Within transition-state theory on rev-vdW-DF2//r²SCAN+rVV10, the reaction O-H* + Hf(OiPr)4 → O-Hf(OiPr)3* + iPrOH (Hf(OiPr)4 = tetraisopropoxohafnium) on a-Al2O3 (7.2 OH/nm²) (2.22 nm² cell, gas at 10 Pa) (remark: this method missed its lab check on sticking probabilities; a higher saddle may lie on the way; an upper limit; no saddle was found; one patch of a glass that a learned potential made; the slab has a lower form) is found to have a lg of the reactive collision probability at the surface at 250 °C of 0.0.
Within r²SCAN, an a-HfO2 film on a-InGaZn4O7 (interface 1) (remark: one small model of the interface; the same calculation in HSE06 missed its lab check) is found to have a VBO, E_VBM(a-InGaZn4O7) − E_VBM(a-HfO2) of -0.15 eV and a conduction band offset (CBO) of amorphous HfO2 relative to amorphous InGaZn4O7, positive if the HfO2 CBM is higher of 3.28 eV.
Within ωB97M-V//ωB97X-D3(BJ), gaseous PhOMe (name: anisole) is found to have a positive-ion energy change on relaxing from the neutral's geometry of -0.23 eV.
Within HSE06, the v_Si defect in HfSiO4 (I4_1/amd, no. 141) (charge -3, spin 1/2, about Cs symmetry) (remark: this charge is never the stable one) is found to have a total spin population on the Hf atoms of -0.01 electrons, a total spin population on the O atoms of 1.00 electrons and a total spin population on the Si atoms of 0.01 electrons.
P-substituted Si3Ge (P-4m2 host, Si-site dopant fraction 4.17%, N_P = 1.5×10²¹ cm⁻³) (ordered alloy, periodic array of neutral dopants, site beside 4 Si, at the undoped r2SCAN lattice, site symmetry -42m, no spin-orbit coupling) was studied in HSE06 on r²SCAN geometries (remark: not checked against measurements; another form is close in energy, and other methods may prefer it; the sampled k-points may miss some valleys), where its Fermi energy measured from the bottom of the conduction band equals 0.518 eV.
Within r²SCAN, interstitial H in amorphous In-Ga-Zn oxide (In:Ga:Zn = 2:1:2) (mean over O sites bonded to 2 Ga + 2 Zn) (remark: a learned potential made the glass; not checked against measurements) is found to have a relative site energy versus the average O site (q = +1) of 0.15 eV.
An O atom (neighbours Ga at 1.86 Å (which has 5 O), Ga at 2.01 Å (5 O), In at 2.11 Å (5 O); H at 2.21 Å; 2.21 Å from the defect) at an O vacancy holding one H (charge -1; as H on metal; the missing O was bonded to 1 In, 1 Ga and 1 Zn; nearest metals In at 1.5 Å, Ga at 1.6 Å, Ga at 2.6 Å, Ga at 3.5 Å and Ga at 3.6 Å) in amorphous InGaZnO4 was studied in r²SCAN ΔSCF (remark: not checked against measurements; a learned potential made the glass; the structure isn't a minimum in HSE06; metals trap two of the electrons, and in HSE06 such forms are almost never as stable as charge +1; without the cell's charged background, about 0.2 eV higher per unit of positive charge), where its oxygen 1s core-level binding energy minus its mean value in the film without defects equals -0.91 eV.
Within ωB97M-V//r²SCAN+rVV10, the reaction N-H* + N-AlMe2* → (N)2AlMe* + CH4 (later ligand exchange; following N-H* + AlMe3 → N-AlMe2* + CH4; the grafted Al is bonded to one N and one NH2 of the surface) on NH2/H-terminated AlN(10-10), with one NH2 per surface Al and one H per surface N (0.93 nm² cell) (remark: r2SCAN+rVV10 missed its lab check on barriers; a higher saddle may lie on the way; a lower path may exist) is found to have a forward reaction barrier, Ea,fwd of 1.71 eV and a reverse activation energy from the adsorbed products of 1.13 eV.
Within r²SCAN, Ge (Fd-3m) with Al on 3.12% of the Ge sites (1.4×10²¹ cm⁻³) (periodic array of neutral dopants, at the undoped r2SCAN lattice, no spin-orbit coupling, conduction band edge taken at L) (remark: not checked against measurements) is found to have a doping-induced shift of the lowest level of the split conduction band edge of 0.057 eV, a spectral weight (split conduction band edge, lowest level) of 74 %, a doping-induced shift of the second-lowest level of the split conduction band edge of 0.409 eV and a CB-edge spectral weight in the 2nd-lowest split level of 20 %.
Within DD-PBE0 on r²SCAN+rVV10 geometries, TiO2:Al (rutile, 2 Al_Ti + 1 V_O in 16 f.u.) (lowest arrangement found, (110) film clamped to the lattice of MoO2, space group C2) (remark: not checked against measurements; the rutile cell can't hold a distortion that may lower it; for one orientation of the dopants) is found to have a theoretical energy gap of 3.52 eV.
Within rev-vdW-DF2, surface-bound CH2CHCH on silicon-terminated tetragonal WSi2(112) is found to have a q_Bader(ads) of -1.42 e, a change in work function due to adsorption of one adsorbate per 1.24 nm² of -0.37 eV and a highest harmonic wavenumber of the adsorbate of 3027 cm-1.
H interstitial in amorphous In-Ga-Zn-O (In:Ga:Zn = 1:1:2) (162-atom sample no. 8) was studied in DD-PBE0 + transition-state theory with r²SCAN prefactors (remark: a learned potential made the glass; the activation energy is too high, to judge by measurements), where its log10 of the effective defect diffusivity in cm²/s at 100 °C, Fermi level at the conduction band minimum, including trapping at charge -1 equals -17.6, its log10 of the effective defect diffusivity in cm²/s at 200 °C, Fermi level at the conduction band minimum, including trapping at charge -1 equals -14.2, its log10 of the effective defect diffusivity in cm²/s at 300 °C, Fermi level at the conduction band minimum, including trapping at charge -1 equals -12.0 and its log10 of the effective defect diffusivity in cm²/s at 400 °C, Fermi level at the conduction band minimum, including trapping at charge -1 equals -10.5.